## rutile TiO2/GeO2 (001) superlattice, 2 and 1 cation planes in turn, stress-free
HSE06 on r2SCAN+rVV10 geometries results
remark: not checked against measurements
total energy minus that of 0.667 rutile TiO2 and 0.333 rutile GeO2 combined: 75.4 meV per formula unit